Simulation summary

[PBE+D3(BJ)] HfZr2TaSe8 (P2/m), -3.6% uniaxial strain along [001]: volume = 23 Å³ per atom
[LAK] BaCd₂S₃ (Cmmm, No. 65) (remark: doubtful: it includes the strain energy of another functional's geometry): formation energy = -1.1 eV per atom
[rVV10] AlB₂N₃ (Fmm2, No. 42), at 2 GPa: volume = 10 Å³ per atom
[PBEsol] KCeIrO₄ (I4mm, No. 107): formation energy = -1.9 eV per atom
[PBEsol] InSc₃Al₂N₆ (P3m1, No. 156), on the lattice of InGa3Al2N6: hole mass (harmonic mean over directions) = 0.848 m_e
[SevenNet-0 (machine-learned potential)] ordered Ge₀.₂₅Si₀.₇₅ (Cm, No. 8): formation energy = 0.0 eV per atom
[PBE+rVV10L] CuPt-ordered Ga₀.₅Al₀.₅As (R3m, No. 160): volume = 23 Å³ per atom
[SevenNet-l3i5 (machine-learned potential)] Sr2LaNbO6 (P4/mmm) (remark: without LO-TO splitting): highest zone-center phonon = 750 cm⁻¹
[PBEsol] MnFe5Ni6 (P4/mmm), on the lattice of MnPt5Ni6: density of states within about 0.4 eV of the Fermi level = 0.953 states/eV per atom, spin polarisation near the Fermi level = -57.59 %, largest spin moment on one atom = 3.503 μB
[revPBE] MnZn (Pm3̄m, No. 221): magnetic moment = 1.4 μB per atom
[revPBE] Cd4HgTe5 (R3m), -1.6% biaxial strain in the (0001) plane: energy relative to the unstrained cell = 3.564 meV/atom, mean in-plane stress, positive in tension = -0.924 GPa
[PET-OMat-S (machine-learned potential)] Sc₅In₂N₇ (C2/m, No. 12), C2/m order with 33% unlike pairs: volume = 12 Å³ per atom
[PBEsol] HfTi5N6 (C2/m), +1.6% uniaxial strain along [100], other dimensions held: mean distance to the nearest neighbour = 2.098 Å, shortest distance from N to its first shell of neighbours = 2.068 Å, longest distance from N to its first shell of neighbours = 2.190 Å
[MACE-MPA-0 (machine-learned potential)] copper(II) selenide (P6₃mc, No. 186): formation energy = -0.1 eV per atom; vs measured: CuSe (P63/mmc): formation enthalpy = -39.5 kJ/mol (298 K)
[HSE06] Mn₂TiSnO₆ (R3, No. 146), on the lattice of Mn2ZrSnO6: magnetic moment = 0.0 μB per atom
[PBEsol+D3(BJ)] ordered Na₁.₅Li₀.₅O (Pn3̄m, No. 224): calculated band gap = 2.5 eV
[PET-OMat-S+D3(BJ) (machine-learned potential)] Sn₃GeS₂Se₆ (P3̄m1, No. 164), +1.6% biaxial strain in the (0001) plane: energy relative to the unstrained cell = 2.762 meV/atom, mean in-plane stress, positive in tension = 1.168 GPa
[PBE] Sc2InB2N5 (R-3m): hole mass (harmonic mean over directions) = 0.606 m_e
[PBEsol] PbZrO3 (P4mm): lowest optical phonon at the zone centre (negative if imaginary) = -57.73 cm⁻¹, mean electronic relative permittivity = 6.200, long-wavelength refractive index (mean over directions) = 2.490, birefringence (extraordinary less ordinary index) = -0.073; vs measured: PbZrO3 (Pbam): electronic permittivity = 4.8, refractive index = 2.2 (at 589 nm, greatest principal value)
[PBE0] AlInN2 (P-4m2), on the lattice of ScInN2: calculated smallest direct gap = 1.964 eV; vs measured: Al0.5In0.5N (alloy, wurtzite, P63mc): optical gap = 2.56 eV (film, sputtered on sapphire, degenerate n-type 10^20-10^21 cm-3, Burstein-Moss shifted)
[PET-OMAD-S (machine-learned potential)] Sn₄SSeTe₂ (Pm, No. 6): lowest optical phonon at the zone centre (negative if imaginary) = 33.58 cm⁻¹
[PBE] ordered W₀.₅Mo₀.₅S₂, 2D form, on the lattice of WMoSe4 (remark: without LO-TO splitting): highest zone-center phonon = 424 cm⁻¹
[PET-MAD-S 1.6+D3(BJ) (machine-learned potential)] GaScAl₂O₆ (R3, No. 146): volume = 9 Å³ per atom
[B3LYP] SrY₂Si₂ (P4mm, No. 99), +1% uniaxial strain along [001]: calculated band gap = 1.0 eV